Computed values

G0W0@ωB97X-D3(BJ)//ωB97X-D3(BJ) gives gaseous SnH3(iPr) (name: trihydrido(isopropyl)tin) (remark: not checked against measurements) a binding energy of occupied level 8 (counted from the highest, with levels of like energy grouped) of 15.6 eV, a binding energy of occupied level 9 (counted from the highest, with levels of like energy grouped) of 16.8 eV, a binding energy of occupied level 10 (counted from the highest, with levels of like energy grouped) of 19.3 eV, a binding energy of occupied level 11 (counted from the highest, with levels of like energy grouped) of 22.4 eV and a binding energy of occupied level 12 (counted from the highest, with levels of like energy grouped) of 24.8 eV.